According to r2SCAN+rVV10, polar orthorhombic (Pca21) HfO2 with Ti on 6.25% of the cation sites ((001) film at -2% biaxial strain, one quasi-random Hf30Ti2O64 cell) has an ECN of Ti of 6.4, an average bond length of Ti of 2.021 Å, an ECN of Hf of 6.8, an average bond length of Hf of 2.113 Å, an ECN of O of 3.4 and an average bond length of O of 2.104 Å.